Crystal; Space group; Method; Volume per atom [Å^3/atom]
HoAsO4; I41/amd; r²SCAN; 12.9